1. wurtzite Al0.67Sc0.33N with P on 2.08% of the anion sites, stress-free, one quasi-random Al32Sc16PN47 cell, single domain: GGA-PBEsol (remark: not checked against measurements) e33 piezoelectric coefficient 2.61 C m⁻², e31 piezoelectric coefficient -0.73 C m⁻², e15 piezoelectric coefficient -0.24 C m⁻², e31,f -2.47 C m⁻²
2. wurtzite AlN alloyed with B at 25% of cation sites, with B filling contiguous (0001) planes in turn, fully relaxed Al$_{36}$B$_{12}$N$_{48}$ supercell, single-domain: r²SCAN (remark: not checked against measurements) e33 piezoelectric coefficient 1.33 C m⁻², e31 piezoelectric coefficient -0.42 C m⁻², e15 piezoelectric coefficient -0.36 C m⁻², e31,f -0.78 C m⁻²
3. vacancy-compensated Mg-doped Pca2₁ ZrO$_2$, Mg on 3.12% of cation sites and vacancies on 1.56% of O sites, one Zr$_{31}$MgO$_{63}$ quasi-random supercell as a single-domain (001) film, equibiaxial strain of -2%, Voigt axes set with 1 on the long axis and 3 on the polarization vector counted from the fluorite structure: r²SCAN (remark: not checked against measurements; functionals disagree widely) e33 piezoelectric coefficient -0.53 C m⁻²
4. In-doped wurtzite AlN with In on 33.3% of cation sites, (0001) film, ε$_{xx}$ = ε$_{yy}$ = +1%, single SQS cell (Al$_{32}$In$_{16}$N$_{48}$), single ferroelectric domain: r²SCAN (remark: not checked against measurements) e33 piezoelectric coefficient 1.43 C m⁻², e31 piezoelectric coefficient -0.51 C m⁻², e15 piezoelectric coefficient -0.31 C m⁻², e31,f -0.97 C m⁻²
5. Ca-doped polar orthorhombic (Pca2_1) ZrO$_2$ with Ca on 3.12% of cation sites, compensating vacancies on 1.56% and uncompensated vacancies on 1.56% of the O sites, σ = 0, Zr$_{31}$CaO$_{62}$ SQS (one configuration), monodomain, direction 1 = longest axis, direction 3 = +P defined from the fluorite structure: r²SCAN (remark: not checked against measurements) e33 piezoelectric coefficient -1.39 C m⁻², e31 piezoelectric coefficient -1.35 C m⁻², e32 piezoelectric coefficient -1.68 C m⁻², e15 piezoelectric coefficient -0.19 C m⁻², e24 piezoelectric coefficient 0.73 C m⁻²
6. ZrO$_2$:(Sc,Nb) in the polar Pca2₁ phase, on 12.5% and 12.5% of cation sites respectively, σ = 0, Zr$_{24}$Sc$_4$Nb$_4$O$_{64}$ SQS (one configuration), monodomain, direction 1 = longest axis, direction 3 = +P defined from the fluorite structure: LDA (remark: not checked against measurements) e33 piezoelectric coefficient -1.75 C m⁻², e31 piezoelectric coefficient -1.57 C m⁻², e32 piezoelectric coefficient -1.82 C m⁻², e15 piezoelectric coefficient -0.27 C m⁻², e24 piezoelectric coefficient 0.79 C m⁻²
7. polar orthorhombic (Pca21) ZrO2 with Mo on 6.25% of the cation sites and compensating vacancies on 3.12% of the cation sites, stress-free, one quasi-random Zr29Mo2O64 cell, single domain, axis 1 the long one and 3 along the polarization as counted from fluorite: r2SCAN+rVV10 (remark: not checked against measurements) e33 piezoelectric coefficient -2.00 C m⁻², e31 piezoelectric coefficient -2.95 C m⁻², e32 piezoelectric coefficient -2.34 C m⁻², e15 piezoelectric coefficient -0.40 C m⁻², e24 piezoelectric coefficient 0.58 C m⁻²
8. wurtzite Al$_{0.67}$Sc$_{0.33}$N doped with Zn on 18.8% of cation sites and charge-compensated by vacancies on 6.25% of the N sites, zero pressure, one Al$_{23}$Sc$_{16}$Zn$_9$N$_{45}$ SQS, single-domain state: r2SCAN+rVV10 (remark: not checked against measurements) e33 piezoelectric coefficient 2.39 C m⁻², e31 piezoelectric coefficient -0.53 C m⁻², e15 piezoelectric coefficient -0.16 C m⁻², e31,f -2.23 C m⁻²
9. polar orthorhombic (Pca21) HfO2 with uncompensated vacancies on 3.12% of the O sites, stress-free, Hf32O62 cell, single domain, axis 1 the long one and 3 along the polarization as counted from fluorite: r²SCAN (remark: not checked against measurements) e33 piezoelectric coefficient -1.49 C m⁻², e31 piezoelectric coefficient -1.62 C m⁻², e32 piezoelectric coefficient -1.40 C m⁻², e15 piezoelectric coefficient -0.24 C m⁻², e24 piezoelectric coefficient 0.64 C m⁻²
10. polar orthorhombic ZrO$_2$ with Ce substituting for 6.25% of the cations, one Zr$_{30}$Ce$_2$O$_{64}$ quasi-random supercell as a single-domain (001) film, equibiaxial strain of -3%, Voigt axes set with 1 on the long axis and 3 on the polarization vector counted from the fluorite structure: r²SCAN (remark: not checked against measurements; functionals disagree widely) e33 piezoelectric coefficient -0.47 C m⁻²
11. wurtzite AlN with Sr on 8.33% of the cation sites and Ti on 8.33% of the cation sites, stress-free, one quasi-random Al40Sr4Ti4N48 cell, single domain: GGA-PBEsol (remark: not checked against measurements) e33 piezoelectric coefficient 1.60 C m⁻², e31 piezoelectric coefficient -0.52 C m⁻², e15 piezoelectric coefficient -0.38 C m⁻², e31,f -1.17 C m⁻²
12. Mg-Si co-doped wurtzite Al$_{0.67}$Sc$_{0.33}$N with 8.33% Mg and 8.33% Si on the cation sites, zero pressure, one Al$_{24}$Sc$_{16}$Si$_4$Mg$_4$N$_{48}$ SQS, single-domain state: r²SCAN (remark: not checked against measurements) e33 piezoelectric coefficient 2.47 C m⁻², e31 piezoelectric coefficient -0.69 C m⁻², e15 piezoelectric coefficient -0.24 C m⁻², e31,f -2.28 C m⁻²
13. wurtzite AlN alloyed with Sc at 33.3% of cation sites, with Sc filling contiguous (0001) planes in turn, fully relaxed Al$_{32}$Sc$_{16}$N$_{48}$ supercell, single-domain: r2SCAN+rVV10 e33 piezoelectric coefficient 1.61 C m⁻², e31 piezoelectric coefficient -0.52 C m⁻², e15 piezoelectric coefficient -0.40 C m⁻², e31,f -1.27 C m⁻²
14. B-Gd co-doped wurtzite AlN with 12.5% B and 12.5% Gd on the cation sites, zero pressure, one Al$_{36}$B$_6$Gd$_6$N$_{48}$ SQS, single-domain state: HSE (remark: not checked against measurements) e33 piezoelectric coefficient 1.59 C m⁻², e31 piezoelectric coefficient -0.59 C m⁻², e15 piezoelectric coefficient -0.45 C m⁻², e31,f -1.25 C m⁻²
15. Be-doped wurtzite ZnO with Be on 25% of cation sites, (0001) film, ε$_{xx}$ = ε$_{yy}$ = -3%, single SQS cell (Zn$_{36}$Be$_{12}$O$_{48}$), single ferroelectric domain: GGA-PBEsol (remark: not checked against measurements; functionals disagree widely) e33 piezoelectric coefficient 0.24 C m⁻²
16. Mg-Si co-doped wurtzite AlN with 8.33% Mg and 8.33% Si on the cation sites, (0001) film, ε$_{xx}$ = ε$_{yy}$ = -1%, single SQS cell (Al$_{40}$Mg$_4$Si$_4$N$_{48}$), single ferroelectric domain: GGA-PBEsol (remark: not checked against measurements) e33 piezoelectric coefficient 1.38 C m⁻², e31 piezoelectric coefficient -0.68 C m⁻², e15 piezoelectric coefficient -0.42 C m⁻², e31,f -1.09 C m⁻²